Formula  Case  Functional  Remark  Result
adsorbate-free Cu(111)  P atom (bonded to 3 F, and to Cu of the surface) of intact adsorbed PF3, coverage 1.14 per nm²  r2SCAN ΔSCF on r2SCAN+rVV10 geometries  its lab check passed, but had no case like this  P 2p3/2 binding energy (referenced to the Fermi level, calibrated to one measured line) 134.00 eV
non-crystalline Al<sub>2</sub>O<sub>3</sub> carrying 7.2 OH per nm² of surface  P atom (bonded to 3 O and C) of intact adsorbed BuPO3H2, coverage 0.45 per nm²  HSE06 ΔSCF on r2SCAN+rVV10 geometries  its lab check passed, but had no case like this; one small patch, and a learned potential made the glass; the surface is metastable, as it has a lower form  BE(P 2p3/2) relative to E<sub>vac</sub> of the surface prior to adsorption (single-line experimental calibration) 139.31 eV
bare, unpassivated (110) InP  surface P atom (bonded to 3 In, and to C of the adsorbate; 0.2 Å below the adsorbate-free surface's top heavy atom) beside intact adsorbed hexafluoroacetylacetone (enol), coverage 0.68 per nm²  HSE06 ΔSCF on r2SCAN+rVV10 geometries  its lab check passed, but had no case like this  BE(P 2p3/2) relative to E<sub>vac</sub> of the surface prior to adsorption (single-line experimental calibration) 134.22 eV; P 2p3/2 chemical shift referenced to the substrate's own P 2p3/2 line 0.88 eV
bare (-111) surface of monoclinic ZrO<sub>2</sub>  P atom (bonded to 3 H, and to Zr of the surface) of intact adsorbed PH3, coverage 0.75 per nm²  PBEsol ΔSCF on r2SCAN+rVV10 geometries  its lab check passed, but had no case like this  BE(P 2p3/2) relative to E<sub>vac</sub> of the surface prior to adsorption (single-line experimental calibration) 136.45 eV